First-principles data

At the r2SCAN level, a tin substitutional on aluminum in RhCuAl2 (#225) (1 out of 16) shows a lattice parameter a of 5.985 Å, a ⟨dNN⟩ (dopant site, 8-fold coordination) of 2.667 Å and a per-atom volume change ΔV/V0 of 1.871 %.
At the HSE06 level, CaLaCuGa (110) (#216) (5.1-Å-thick slab) (remark: doubtful: it includes the strain energy of another functional's geometry) shows a surface energy per unit area of 0.77 J m-2.
At the vdW-DF3-opt1 level, an antimony substitutional on selenium in Au3VSe4 (#215) (1 out of 16) shows a ΔE_sub of 0.71 eV.
According to PBEsol, an aluminum substitutional on platinum in moncheite (PtTe2) (1 out of 9) (remark: doubtful: it relaxed to a cell whose proportions differ from the given one's by over 8%) has a DOS within ~0.4 eV of EF of 0.376 states/eV per atom.
At the HSE06 level, a neutral Pb vacancy in PbTiO3 (P21/m) (30-atom cell) shows a theoretical largest eigenvalue gap in the neighborhood of the Fermi level of 2.226 eV and a theoretical occupied-unoccupied gap of 2.226 eV.
According to optB88-vdW, Li2PtH6 (111) (#225) (7.6-Å-thick slab) (remark: doubtful: it includes the strain energy of another functional's geometry) has a surface energy per unit area of 0.30 J m-2.
According to HSE03, a rhenium substitutional on molybdenum (next to 2 Mo and 6 Ta) in TaMo2 (#164) (1 out of 24) has a DOS within ~0.4 eV of EF of 0.458 states/eV per atom.
According to r2SCAN, a tin substitutional on phosphorus (next to 2 Al and 2 B) in Al3BP3As (#25) (1 out of 12) has a total spin moment per cell of 1 μB and a largest on-site spin moment of 0.135 μB.
At the PBEsol level, BaY2S3 (10-10) (#164) (10.3-Å-thick slab) shows a DOS within ~0.2 eV of EF of 0.464 states/eV per atom.
According to vdW-DF-cx, Ba3HfZrO7 (#63) (remark: doubtful: it includes the strain energy of another functional's geometry) has a formation enthalpy of -3.63 eV/atom.
According to PBEsol, a slab model of the (010) surface of Ag2AlF5 (thickness: approx. 14 Å, indexing: ordered cell, substitution: H for outermost F) has an ionization energy of 5.82 eV.
At the PBEsol level, Ta2Mo (100) (#12) (8.0-Å-thick slab) shows a DOS within ~0.2 eV of EF of 1.121 states/eV per atom.
At the r2SCAN level, MgIrCoAl (110) (#216) (8.4-Å-thick slab) shows a DOS within ~0.2 eV of EF of 0.409 states/eV per atom, a spin polarization ratio near the Fermi energy of -27.46 % and a largest on-site spin moment of 1.663 μB.
At the HSE06 level, Zr3TiCo2Ni2Ge4 (#6) shows a formation enthalpy of -0.67 eV/atom.
According to r2SCAN, a zinc substitutional on aluminum in Zr2AgAl (#123) (1 out of 8) has a ΔE_sub of 0.54 eV.
At the LDA level, Pb substituting for Sb in Zr3Ti3GaSb2 (P-62m) (1 in 6) shows a DOS within ~0.4 eV of EF of 0.699 states/eV per atom.